Simulation summary

DFT (PBE) gives the (110) surface of HfZrO4 [I41/a] (5.3 Å film) an EA of 2.73 eV.